formula & space group & theory & result \\
\hline
CaMgAu4 & C2/m & r²SCAN & Au 5d orbital occupancy per atom 9.8; DOS-weighted average of E − E$_{F}$ over occupied Au 5d states -4.44 eV \\
PtNi$_{3}$Ca$_{2}$Ge$_{4}$ & P-4m2 & r²SCAN & Ge 4p orbital occupancy per atom 3.2; DOS-weighted average of E − E$_{F}$ over occupied Ge 4p states -3.48 eV \\
GdCaLiSe$_{3}$ & C2/m & r²SCAN & Gd 5d orbital occupancy per atom 1.9; Gd 4f orbital occupancy per atom 7.1; occupied Gd 4f band center relative to the valence band maximum -4.58 eV; Se 4p orbital occupancy per atom 5.0; occupied Se 4p band center relative to the valence band maximum -1.83 eV \\
Pt$_{8}$PdRu$_{2}$ & C2/m & r²SCAN & Ru 4d orbital occupancy per atom 7.1; DOS-weighted average of E − E$_{F}$ over occupied Ru 4d states -3.14 eV; Pd 4d orbital occupancy per atom 9.2; DOS-weighted average of E − E$_{F}$ over occupied Pd 4d states -2.94 eV; Pt 5d orbital occupancy per atom 8.9; DOS-weighted average of E − E$_{F}$ over occupied Pt 5d states -3.65 eV \\
C$_{13}$H$_{14}$ClN & P2$_{1}$ & r²SCAN+rVV10 & Cl 3p orbital occupancy per atom 5.7; occupied Cl 3p band center relative to the valence band maximum -1.86 eV \\
C$_{6}$H$_{16}$N$_{6}$NiS$_{2}$ & P-1 & r²SCAN+rVV10 & H 1s orbital occupancy per atom 0.6; occupied H 1s band center relative to the valence band maximum -6.41 eV; S 3p orbital occupancy per atom 4.4; occupied S 3p band center relative to the valence band maximum -2.95 eV \\
K2MgHf2Se6 & C2/m & r²SCAN+rVV10 & K 3p orbital occupancy per atom 6.0; occupied K 3p band center relative to the valence band maximum -13.70 eV; Hf 5d orbital occupancy per atom 2.6; Se 4p orbital occupancy per atom 4.9; occupied Se 4p band center relative to the valence band maximum -2.18 eV \\
GaPaTc$_2$ & P4/mmm, #123 & r²SCAN & Ga 4s orbital occupancy per atom 1.0; DOS-weighted average of E − E$_{F}$ over occupied Ga 4s states -7.07 eV; Ga 4p orbital occupancy per atom 2.0; DOS-weighted average of E − E$_{F}$ over occupied Ga 4p states -2.94 eV \\
C3H8AgN5S3 & C2/c & r²SCAN+rVV10 & Ag 4d orbital occupancy per atom 9.9; occupied Ag 4d band center relative to the valence band maximum -2.65 eV; C 2p orbital occupancy per atom 2.0; occupied C 2p band center relative to the valence band maximum -5.57 eV; N 2p orbital occupancy per atom 4.0; occupied N 2p band center relative to the valence band maximum -5.60 eV \\
NiGaAm3S7 & P63 & r²SCAN & Ni 3d orbital occupancy per atom 8.5; occupied Ni 3d band center relative to the valence band maximum -2.57 eV; Ga 4s orbital occupancy per atom 0.9; occupied Ga 4s band center relative to the valence band maximum -7.89 eV; Ga 4p orbital occupancy per atom 1.6; Am 6d orbital occupancy per atom 1.9 \\
Ti$_{4}$NiTe$_{8}$ & C2/m & r²SCAN+rVV10 & Te 5p orbital occupancy per atom 4.4; DOS-weighted average of E − E$_{F}$ over occupied Te 5p states -3.31 eV \\
C$_{12}$H$_{13}$N$_{3}$O$_{5}$ & P-1 & r²SCAN+rVV10 & N 2p orbital occupancy per atom 2.8; occupied N 2p band center relative to the valence band maximum -6.70 eV \\
Au$_{3}$Rb$_{8}$Br$_{4}$Cl & R-3m & r²SCAN+rVV10 & Rb 4p orbital occupancy per atom 6.0; occupied Rb 4p band center relative to the valence band maximum -9.71 eV; Au 5d orbital occupancy per atom 10; occupied Au 5d band center relative to the valence band maximum -1.05 eV; Br 4p orbital occupancy per atom 5.8; occupied Br 4p band center relative to the valence band maximum -1.41 eV \\
Pb$_{2}$Zn$_{3}$P$_{2}$O$_{14}$Te$_{2}$ & P2$_{1}$/c & r²SCAN & P 3p orbital occupancy per atom 1.0; occupied P 3p band center relative to the valence band maximum -5.29 eV; Te 5s orbital occupancy per atom 1.4; occupied Te 5s band center relative to the valence band maximum -8.23 eV; Te 5p orbital occupancy per atom 1.9; occupied Te 5p band center relative to the valence band maximum -4.29 eV \\
arsenopyrite-type RuSbS & - & r²SCAN & Ru 4d orbital occupancy per atom 7.3; occupied Ru 4d band center relative to the valence band maximum -2.29 eV; Sb 5s orbital occupancy per atom 1.6; occupied Sb 5s band center relative to the valence band maximum -9.09 eV; Sb 5p orbital occupancy per atom 3.0; occupied Sb 5p band center relative to the valence band maximum -3.09 eV \\
Zn$_{3}$SrAs$_{3}$ & P6$_{3}$/m & r²SCAN+rVV10 & Zn 3d orbital occupancy per atom 10; DOS-weighted average of E − E$_{F}$ over occupied Zn 3d states -7.00 eV; As 4s orbital occupancy per atom 1.8; DOS-weighted average of E − E$_{F}$ over occupied As 4s states -10.61 eV; As 4p orbital occupancy per atom 4.6; DOS-weighted average of E − E$_{F}$ over occupied As 4p states -2.30 eV \\
In$_{2}$IrSm & Cmcm & r²SCAN & In 5p orbital occupancy per atom 2.1; DOS-weighted average of E − E$_{F}$ over occupied In 5p states -3.07 eV \\
BiSn$_{2}$La$_{6}$Se$_{3}$ & C2/m & r²SCAN+rVV10 & Sn 5p orbital occupancy per atom 3.0; DOS-weighted average of E − E$_{F}$ over occupied Sn 5p states -1.17 eV; Bi 6s orbital occupancy per atom 1.5; DOS-weighted average of E − E$_{F}$ over occupied Bi 6s states -10.63 eV; Bi 6p orbital occupancy per atom 3.6; DOS-weighted average of E − E$_{F}$ over occupied Bi 6p states -2.10 eV \\
C4H8AgBF4S2 & P-1 & r²SCAN+rVV10 & H 1s orbital occupancy per atom 0.7; occupied H 1s band center relative to the valence band maximum -6.08 eV; S 3p orbital occupancy per atom 3.9; occupied S 3p band center relative to the valence band maximum -3.85 eV; F 2p orbital occupancy per atom 5.6; occupied F 2p band center relative to the valence band maximum -4.91 eV \\
C$_{8}$H$_{20}$Br$_{4}$N$_{2}$Pb & P2$_{1}$/c & r²SCAN+rVV10 & Pb 6p orbital occupancy per atom 1.2; occupied Pb 6p band center relative to the valence band maximum -2.81 eV; C 2p orbital occupancy per atom 3.0; occupied C 2p band center relative to the valence band maximum -4.98 eV; Br 4p orbital occupancy per atom 5.5; occupied Br 4p band center relative to the valence band maximum -1.73 eV \\
Sc4GaTe & Pnma & r²SCAN & Sc 3d orbital occupancy per atom 1.9; DOS-weighted average of E − E$_{F}$ over occupied Sc 3d states -1.27 eV; Ga 4s orbital occupancy per atom 1.2; DOS-weighted average of E − E$_{F}$ over occupied Ga 4s states -6.48 eV; Ga 4p orbital occupancy per atom 2.9; DOS-weighted average of E − E$_{F}$ over occupied Ga 4p states -1.80 eV \\
GeAs4Se7 & P-3m1 & r²SCAN+rVV10 & Se 4p orbital occupancy per atom 4.3; occupied Se 4p band center relative to the valence band maximum -3.13 eV \\
Sr2EuMoO6 & P21/c & r²SCAN & Eu 5d orbital occupancy per atom 1.1; DOS-weighted average of E − E$_{F}$ over occupied Eu 5d states -4.81 eV; Eu 4f orbital occupancy per atom 6.6; DOS-weighted average of E − E$_{F}$ over occupied Eu 4f states -0.41 eV; Mo 4d orbital occupancy per atom 3.4; DOS-weighted average of E − E$_{F}$ over occupied Mo 4d states -6.24 eV \\
CeTl$_{3}$Br$_{6}$ & P2$_{1}$/c & r²SCAN+U & Tl 6s orbital occupancy per atom 2.0; occupied Tl 6s band center relative to the valence band maximum -4.19 eV; Tl 6p orbital occupancy per atom 0.7; Ce 5d orbital occupancy per atom 1.6; Ce 4f orbital occupancy per atom 1.2; occupied Ce 4f band center relative to the valence band maximum -0.12 eV \\